DFT results

At the r2SCAN+rVV10 level, a C atom (in C3H9Si; bonded to 3 H and Si) of the adsorbed product of the step SiMe3(NMe2) → SiMe3* + NMe2* on bare Mo(110) (coverage 0.89 per nm²) (remark: the product may have lower forms) shows a shortest bond length C-H of 1.09 Å, a longest bond length C-H of 1.10 Å, a bond length C-Si of 1.90 Å and a height above the adsorbate-free surface's top heavy atom of 3.5 Å.

According to r2SCAN+rVV10, a C atom (bonded to 3 H and Al; C-Al 1.96 Å) of intact adsorbed AlMe3 on (101) face of alpha-cristobalite SiO$_{2}$ carrying 4.9 hydroxyls per square nanometre as single silanols (coverage 0.61 per nm²) has a shortest bond length C-H of 1.09 Å, a longest bond length C-H of 1.10 Å and a height above the adsorbate-free surface's top heavy atom of 3.0 Å.

At the r2SCAN+rVV10 level, a C atom (in C8H24N4Ta; bonded to 3 H and N; one of 8 alike) of reacted Ta(NMe2)5 (split into C8H24N4Ta (on Ru) and C2H6N (on Ru)) on pristine ruthenium (0001) substrate (coverage 0.99 per nm²) (remark: other products may be lower) shows a shortest bond length C-H of 1.08 Å, a longest bond length C-H of 1.10 Å, a bond length C-N of 1.47 Å and a height above the adsorbate-free surface's top heavy atom of 3.1 Å.

According to r2SCAN+rVV10, a C atom (bonded to 3 H and N; one of 3 alike) of intact adsorbed NMe3 on p(2×2)-O/Ir(111) (0.25 ML, fcc hollow) (coverage 0.98 per nm²) has a shortest bond length C-H of 1.09 Å, a longest bond length C-H of 1.10 Å, a bond length C-N of 1.49 Å and a height above the adsorbate-free surface's top heavy atom of 1.8 Å.

At the r2SCAN+rVV10 level, a C atom (bonded to 3 H and Al) of intact adsorbed AlMeCl2 on hydroxylated α-Al2O3(0001), with 15.3 bridging OH per nm² (coverage 0.73 per nm²) shows a shortest bond length C-H of 1.09 Å, a longest bond length C-H of 1.10 Å, a bond length C-Al of 1.95 Å and a height above the adsorbate-free surface's top heavy atom of 2.8 Å.

According to r2SCAN+rVV10, a C atom (bonded to 3 H and N; C-N 1.47 Å) of intact adsorbed (3-dimethylaminopropyl)dimethylindium on bare a-InGaZnO$_{4}$ (coverage 0.86 per nm²) (remark: one small patch, and a learned potential made the glass; partly dissociated, with a bond stretched by over 18%; at best metastable, as a reacted form is lower) has a shortest bond length C-H of 1.09 Å, a longest bond length C-H of 1.10 Å and a height above the adsorbate-free surface's top heavy atom of 3.9 Å.

At the r2SCAN+rVV10 level, a C atom (in C3H9Si; bonded to 3 H and Si) of reacted SiHMe3 (split into C3H9Si (on W) and H (on W)) on pristine tungsten (110) substrate (coverage 0.88 per nm²) (remark: other products may be lower) shows a shortest bond length C-H of 1.09 Å, a longest bond length C-H of 1.10 Å, a bond length C-Si of 1.89 Å and a height above the adsorbate-free surface's top heavy atom of 3.5 Å.

According to r2SCAN+rVV10, a C atom (in C6H16HfN2; bonded to 3 H and N; one of 2 alike) of the adsorbed product of the step O-H* + O-Hf(NEtMe)3* → (O)2Hf(NEtMe)2* + HNEtMe (earlier: Hf(NEtMe)4 binds at O-H and loses NEtMe as HNEtMe) on hydroxylated m-HfO$_{2}$(001) at a bridging OH coverage of 7.6 nm⁻² (coverage 0.95 per nm²) (remark: the product may have lower forms) has a shortest bond length C-H of 1.09 Å, a longest bond length C-H of 1.10 Å, a bond length C-N of 1.46 Å and a height above the adsorbate-free surface's top heavy atom of 1.7 Å.